Calculated properties

Q: What does DD-PBE0 on HSE06 geometries give for the Ga_{Sn}–N_{O} pair in tetragonal rutile SnO2 (charge -1, spin 1/2, about C2v symmetry)?
A: The total spin population on the Ga atoms is -0.01 electrons, the total spin population on the N atoms is 0.94 electrons, the total spin population on the O atoms is 0.08 electrons and the total spin population on the Sn atoms is -0.01 electrons.

Q: What does r2SCAN + T-matrix and Boltzmann transport give for As_{Si} in β-Si3N4 (P6_3/m) (charge -3, As relaxed off the site, like an interstitial beside a vacancy, no free-carrier scattering, 1e20 defects/cm³, averaged over directions) (remark: this method missed its lab check on dopants that give free carriers; the defect's scattering is probably a little low; this method makes the pure crystal's conductivity far too high)?
A: The κph at T = 200 K is 88.5 W/(m·K), the κph at T = 400 K is 50.7 W/(m·K) and the κph at T = 600 K is 38.3 W/(m·K).

Q: What does PBEsol on rescaled r2SCAN geometries give for a free-standing [100] nanowire (d = 0.44 nm) of HfN (hafnium nitride) (Fm-3m) (6 atoms per repeat, as Hf3N3, 300 K, current along the wire) (remark: not checked against measurements; run without spin, though it may be magnetic)?
A: The ballistic quantum conductance at ΔEF = -0.2 eV is 1.00 G₀, the ballistic quantum conductance at ΔEF = -0.1 eV is 1.01 G₀, the ballistic quantum conductance at ΔEF = +0.1 eV is 1.96 G₀ and the ballistic quantum conductance at ΔEF = +0.2 eV is 1.99 G₀.

Q: What does PBE0-D3(BJ) on r2SCAN+rVV10 geometries give for the reaction Si-O + HBr → Si-Br + H-O of one molecule with one Si-O bond in a-SiOₓ (x = 1.75, Si40O70 model) (at one 1.65 Å bond picked for a low transition state, with the attacked Si bonded to 3 O and 1 Si, and the leaving O to 2 Si at an angle of 135° to the bond) (remark: the glass is a bond-switching model)?
A: The theoretical gamma-point energy gap of the simulation cell before exposure to the molecule is 6.54 eV, the theoretical reactant-state energy gap of the cell at the Gamma point (molecule alongside) is 6.54 eV, the theoretical Eg (Γ point, TS) is 6.32 eV and the theoretical Eg (supercell, Γ, product state) is 6.60 eV.

Q: What does PBEsol on HSE06 geometries give for the Sc_{Hf}–H_{i} pair in ordered Hf0.5Zr0.5O2 (Pc) (polar orthorhombic phase, Hf and Zr in alternate (001) planes, charge -1, spin 1/2, about C1 symmetry, nucleus: Zr with 7 O at 2.04 to 2.29 Å, 3.55 Å from the atom with the most spin) (remark: this charge is never the stable one)?
A: The net spin within the atom's Voronoi cell is 0.010 electrons.

Task: estimate the RPBE on rescaled r2SCAN geometries result for Br_{i} in Ir-Al compound IrAl (Pm-3m) (under 1 bar each of HBr and H2, if no compound forms) (remark: not checked against measurements; the real crystal is probably full of vacancies, unlike this ideal one; the small cell strains the interstitial, raising its energy).
Answer: log₁₀ solubility of Br (Br/host atomic ratio) at 100 °C -149.2, log₁₀ solubility of Br (Br/host atomic ratio) at 400 °C -84.8 and log₁₀ solubility of Br (Br/host atomic ratio) at 800 °C -54.8

Q: What does PW6B95-D3(BJ)//ωB97X-D3(BJ) give for the reactant complex of the gas-phase ligand exchange TaI5 + SiH(CH3)3 → TaHI4 + SiI(CH3)3 (singlet) (remark: not checked against measurements)?
A: The relative enthalpy at 298 K (vs. separated reactants) is -59.4 kJ mol⁻¹.

Task: estimate the HSE06 hybrid DFT result for V_Ge near the GeO2/Ge(001) interface (0.1 Å into the amorphous GeO2 from interface 2, at a site bonded to 1 Ge + 3 O, Fermi level at the VBM of Ge, against Ge) (remark: one site in one model; includes a wider rearrangement of the stack; not converged with the cell's size; not checked against measurements).
Answer: formation energy of the defect with charge q = +2 1.45 eV

Task: estimate the r2SCAN meta-GGA result for RuSi (Pm-3m) (in compression along [111], other stresses relaxed) (remark: past the first instability in r2SCAN).
Answer: lowest phonon frequency at 12% compressive strain (small-supercell wavevectors, translational modes excluded, negative if imaginary) -1.66 THz, lowest phonon frequency at 20% compressive strain (small-supercell wavevectors, translational modes excluded, negative if imaginary) -8.10 THz and lowest phonon frequency at 30% compressive strain (small-supercell wavevectors, translational modes excluded, negative if imaginary) -15.64 THz

Q: What does r2SCAN meta-GGA give for α-In2Se3-type In2Se2Te QL, atomic order Se-In-Te-In-Se (bottom first) (in a form with sixfold metals and the middle anion centred (AbCaB), on the polar form's lattice) (remark: not checked against measurements)?
A: The E − E_polar is 64.90 meV per 5-atom cell.

Task: estimate the r2SCAN+rVV10 result for the band of the antisymmetric deformation of CH3 bonded to Si (4 modes per cell) at the reacting site after the step O-H* + SiMe3(NEt2) → O-SiMe2(NEt2)* + CH4 on alpha-cristobalite SiO2 (101) surface carrying 4.9 × 10¹⁴ single silanols/cm² (1.6 nm² cell) (remark: not checked against measurements; the product may have lower forms).
Answer: infrared intensity per cell for polarization perpendicular to the surface 6.8 km/mol

Task: estimate the rev-vdW-DF2 result for an ordered monolayer of the phosphonic acid C12H24F3O3P (R-PO(OH)2 → RPO3H* + ½ H2, R = 12,12,12-trifluorododecyl) on bare Rh(111) surface (3.22 molecules per nm², 1 per cell) (remark: this kind of calculation missed its lab check; such tilts were far too large).
Answer: chain tilt θt away from the perpendicular to the surface 53 deg

Q: What does r2SCAN+rVV10//rev-vdW-DF2 give for Ir(MeCp)(cod) adsorbed on Ir(111) precovered with 7.4 O per nm² (1.61 nm² cell, cod: 1,5-cyclooctadiene) (remark: the same calculation in rev-vdW-DF2 missed its lab check on clean surfaces; includes a transfer of charge that depends on the cell, and is probably overstated)?
A: The Ead (negative = bound) is -1.50 eV.

Task: estimate the r2SCAN+rVV10 result for Hf(OEt)4 adsorbed on hydroxylated anatase TiO2(001), with 4.7 terminal OH per nm² (coverage 0.39 per nm², intact) (remark: the real surface's reconstruction is left out).
Answer: minimum Hf-O distance between adsorbate Hf and surface O 2.13 Å, minimum O-Ti distance between adsorbate O and surface Ti 1.99 Å, largest change in Hf–O bond distance upon adsorption 0.261 Å and largest change in C–O bond distance upon adsorption 0.045 Å

Task: estimate the r2SCAN+rVV10 result for the reaction HfH* + F* + H2(g) → HfH2* + HF(g) at a top Hf atom (originally bonded to 6 F) on HfOF2 in the amorphous phase (1.39 nm² cell) (remark: not checked against measurements; one site of one small amorphous model).
Answer: reaction energy of the ligand's uptake 2.11 eV

Task: estimate the r2SCAN meta-GGA result for Ti_{i} in HfSiO4 (I4_1/amd).
Answer: dNN(Ti–O) at q = +4 1.75 Å, dNN(Ti–O) at q = +3 1.97 Å, dNN(Ti–O) at q = +2 2.04 Å, dNN(Ti–O) at q = -1 1.93 Å and dNN(Ti–O) at q = -2 2.02 Å

Task: estimate the RPBE result for boundary diffusion of Ge in hcp Ru along the (10-12)[1-210] symmetric tilt boundary (remark: the same calculation in r2SCAN missed its lab check; may depend on the cell's width).
Answer: minimum activation energy over directions, referenced to bulk diffusion -1.00 eV and activation energy in the easiest direction minus the bulk value, plus the segregation energy -1.75 eV

Q: What does G0W0@ωB97X-D3(BJ)//ωB97X-D3(BJ) give for gaseous MoCl4(NCMe) (name: (acetonitrile)tetrachloromolybdenum) (remark: not checked against measurements)?
A: The binding energy of occupied level 1, counted from the highest, with levels of like energy grouped is 8.5 eV, the binding energy of occupied level 2, counted from the highest, with levels of like energy grouped is 10.4 eV, the binding energy of occupied level 3, counted from the highest, with levels of like energy grouped is 10.8 eV, the binding energy of occupied level 4, counted from the highest, with levels of like energy grouped is 11.1 eV, the binding energy of occupied level 5, counted from the highest, with levels of like energy grouped is 11.4 eV and the binding energy of occupied level 6, counted from the highest, with levels of like energy grouped is 11.4 eV.

Task: estimate the HSE06 on r2SCAN+rVV10 geometries result for cation-deficient wurtzite ZnO with 4.17% of cation sites vacant to compensate Sc on 8.33% of cation sites (stress-free, one quasi-random Zn42Sc4O48 cell, uniform polarization reversal through the layered hexagonal structure).
Answer: theoretical energy gap (at the transition state) 2.99 eV

Task: estimate the HSE06 hybrid DFT result for self-trapped holes (a peroxide at charge +2) in amorphous In-Zn oxide (In:Zn = 5:1) (on atoms within a few Å of an O site at the top of the valence band, originally bonded to In at 2.16 Å, In at 2.16 Å, In at 2.25 Å, In at 2.49 Å, Fermi level at the conduction band minimum, against the perfect film) (remark: a learned potential made the glass; not checked against measurements, and a related check on crystals missed; one site in one model).
Answer: formation energy at charge +2 2.19 eV

Task: estimate the PBEsol ΔSCF on HSE06 geometries result for a Si atom (bonded to 2 O at 1.65 Å, 1 B at 1.98 Å and 1 Si at 2.41 Å; bonded to the added B; 0.5 Å into the amorphous SiO2 from the interface) at a Si dangling bond (backed by three Si, a centre of the Pb family) with B in place of the Si (charge 0; 1.2 Å into the Si from the interface) in a stack of model 3 of the SiO2/Si(001) interface (remark: atoms' shifts narrowly missed their lab check; one small model of the interface; the frozen core made Si's shifts 12% too large in test molecules).
Answer: Si 2p core-level shift (CLS) referenced to the same atom in the defect-free cell -0.14 eV, initial-state part of the defect-induced Si 2p BE shift (same atom, with vs. without the defect) -0.08 eV and core-hole screening contribution to the Si 2p shift with respect to the same atom in the absence of the defect -0.06 eV

Q: What does HSE06 hybrid DFT give for Ag_{Si} in zincblende SiC (3C polytype, charge +1, spin 1, about C3v symmetry, nucleus: C with 3 Si at 1.88 Å and 1 Ag at 2.13 Å, 3.45 Å from the atom with the most spin)?
A: The smallest-magnitude principal component of the carbon-13 HFC tensor is 2.51 MHz, the ¹³C hyperfine tensor eigenvalue with the second-largest absolute value is 2.51 MHz, the principal ¹³C hyperfine coupling constant of largest magnitude is -9.22 MHz and the core-polarization contribution to the ¹³C isotropic hyperfine coupling constant is 2.30 MHz.

Task: estimate the LAK on r2SCAN geometries result for a Zn atom (bonded to 4 O; 2.53 Å from the defect) at an O vacancy holding two H (charge +2; as one H on metal and a hydroxyl; the missing O was bonded to 1 Ga and 3 Zn; nearest metals Ga at 1.6 Å, Zn at 2.1 Å, Zn at 2.1 Å, Zn at 2.6 Å and In at 3.4 Å) in amorphous In-Ga-Zn-O (In:Ga:Zn = 1:3:6) (remark: such values missed their lab check; a learned potential made the glass).
Answer: QCC C_Q for Zn-67 -28.5 MHz

Task: estimate the r2SCAN+rVV10 result for the band of the Si-Cl stretch of Cl bonded to Si (mixed with the symmetric Mo-Si stretch of Si bonded to Cl and three Mo; one mode per cell) at the reacting site after the step SiH2Cl2 → SiH2Cl* + Cl* on bare Mo(110) (1.1 nm² cell) (remark: the product may have lower forms).
Answer: mean internuclear distance r of the bonds taking part in the stretch 2.054 Å, Cartesian interatomic force constant along the bond 14.8 eV/Å² and fraction of the band's vibrational character from the assigned motion 76 %

Task: estimate the HSE06//r2SCAN+rVV10 result for the reaction 1/2 Cl2(g) → Cl(surface) on diamond (100) surface, initially bare with (2×1) symmetric dimers, with 7.9 × 10¹⁴ Cl atoms/cm² adsorbed (1.01 nm² cell) (remark: r2SCAN+rVV10 missed its lab check on metals; r2SCAN+rVV10's magnetism here may be an artefact).
Answer: cumulative average reaction energy up to this coverage, starting from zero -1.94 eV and mean ΔE_rxn from 4.0 nm⁻² up to this coverage -1.82 eV

Task: estimate the r2SCAN+rVV10 result for the band of the O-H stretch of OH bonded to three La (the higher in wavenumber of 2 such; 3 modes per cell) at the reacting site before the step O-H* + MoO2Cl2 → O-MoO2Cl* + HCl on hydroxylated hexagonal La2O3(0001), with 10.0 OH per nm² (1.2 nm² cell) (remark: not checked against measurements; one of several forms of this termination).
Answer: infrared intensity per cell for polarization perpendicular to the surface 21 km/mol

Task: estimate the DD-PBE0 on r2SCAN geometries result for an Mo atom inserted into amorphous WO3 (charge +6, mean over cells) (remark: not checked against measurements; a learned potential made the glass; a saddle is unconfirmed; a lower path may be missing; the glass settles at the lowest site, which raises the barrier).
Answer: energy barrier to migrate 10 Å from the most stable site 3.20 eV

Q: What does HSE06 hybrid DFT give for Mo_{Ge} in diamond-cubic Ge (Fd-3m) (in its lowest form at each charge) (remark: the spin is unsure)?
A: The ΔEf (q = -1, EF = E_VBM) at a hydrostatic volume change ΔV/V0 = -1.5% is 28 meV and the change in defect formation energy at -2% biaxial strain in the (001) plane, most favorable orientation, charge state -1, Fermi level at the VBM is -105 meV.

Q: What does r2SCAN meta-GGA give for ZnTe (F-43m) with As on 3.12% of the Te sites (5.6×10²⁰ cm⁻³) (periodic array of neutral dopants, at the undoped r2SCAN+rVV10 lattice, no spin-orbit coupling) (remark: the same calculation in HSE06 missed its lab check)?
A: The theoretical change in Eg on adding as many holes to the undoped host in jellium is 0.010 eV, the increase in the optical gap ΔEg,opt (undoped host, equal hole density in jellium) is 0.300 eV, the optical effective mass for the same hole doping modelled by a uniform neutralising background instead of dopants is 0.525 m_e and the unscreened Drude plasma frequency of the pure host with equivalent jellium-compensated hole doping is 1.21 eV.

Q: What does DD-r2SCAN give for Re on Ga's site in beta-Ga2O3 (C2/m) (on the Ga site with 4 O neighbours at a mean 1.84 Å, net spin 0 μB at charge +4 and 1 μB at charge +3, in a metastable form at charge +3) (remark: one vibration describes it poorly; such barriers missed their lab check, and real ones can be far lower)?
A: The Marcus-theory energy barrier to electron capture, initial charge +4 is 1.04 eV.

Q: What does DFT (PBEsol) give for O diffusion along the coincidence interface of Rh(111) with β-Si3N4(0001) (matched at 25:3 surface cells, rotated by 30°, Si3N4 strained by 2% and 2%) (remark: the same calculation in r2SCAN missed its lab check; an idealized interface)?
A: The E(substitutional O) − E(most stable O state there) is 0.00 eV.

Task: estimate the r2SCAN meta-GGA result for the Sn_{Ga}–N_{i} pair in wurtzite GaN (P6_3mc) (charge 0, C1 but nearly Cs symmetry, local vibrational mode: the 2nd highest of 4).
Answer: normalised kinetic energy distribution (KED) weight in the mode for a neighbouring N atom 1.57 Å away from the defect's N 0.40, fractional contribution of the defect's nitrogen atom to the kinetic energy of the mode 0.36, squared amplitude of the normalized mass-weighted eigenvector on a Ga atom 1.83 Å from the defect N 0.03 and tilt of the defect N atom's oscillation direction away from the c-axis 54 deg